We ran r2SCAN+rVV10 on CaGaAlAs2 [P63mc] and found that its V/N is 22.8 Å^3/atom. When CsHBr2 [#140] is calculated with PBE0, the V/N is 35.9 Å^3/atom. When PbHSeBr [#12] is calculated with optB86b-vdW, the V/N is 25.5 Å^3/atom. When PbGe2Br3Cl3 [P31m] is calculated with rev-vdW-DF2, the V/N is 28.8 Å^3/atom. When MoPN [#36] is calculated with r2SCAN, the V/N is 11.5 Å^3/atom. When Li2CoAlO4 [#12] is calculated with r2SCAN+U, the V/N is 8.0 Å^3/atom. We ran r2SCAN on K2Pd3Se4 [Fddd] and found that its V/N is 25.8 Å^3/atom. When CsCu2P [#129] is calculated with r2SCAN+rVV10, the V/N is 24.8 Å^3/atom. We ran HSE06+D3 on NH4NO2 [Imm2] and found that its V/N is 10.7 Å^3/atom. When Ba2Sc2Ge2O [#139] is calculated with r2SCAN+rVV10, the V/N is 24.4 Å^3/atom. We ran r2SCAN on BaBi2Sb [P42/mmc] and found that its V/N is 36.5 Å^3/atom. When Na3PO4 [#218] (nonmagnetic calculation) is calculated with r2SCAN, the V/N is 12.8 Å^3/atom. We ran r2SCAN on TlAuZrTe3 [Cmc21] and found that its V/N is 30.3 Å^3/atom. When CaMg4Pb2Ge [#123] is calculated with r2SCAN, the V/N is 25.7 Å^3/atom. When NdPtSb [#186] is calculated with r2SCAN+rVV10, the V/N is 24.0 Å^3/atom. When Na4Ti11O24 [#12] is calculated with r2SCAN, the V/N is 12.1 Å^3/atom. We ran HSE06 on CuZnPS4 [#82] and found that its V/N is 19.4 Å^3/atom. When MgCuGa2 [#63] is calculated with r2SCAN, the V/N is 15.9 Å^3/atom. We ran r2SCAN on YB2C2 [#55] and found that its V/N is 10.5 Å^3/atom. We ran r2SCAN on ZrBe2P2 [#164] and found that its V/N is 14.1 Å^3/atom. When YbFeRuP2 [#119] is calculated with r2SCAN, the V/N is 14.7 Å^3/atom. We ran r2SCAN on Pt4Zn3Al [I4/mmm] and found that its V/N is 14.2 Å^3/atom. We ran HSE06 on YInGe2O7 [#5] and found that its V/N is 13.4 Å^3/atom. We ran r2SCAN+rVV10 on AgTmGe2S4 [#8] and found that its V/N is 20.7 Å^3/atom.